First-principles data

* NaCuTiN2 (space group P-4m2): RPBE CBM effective mass 0.93 m0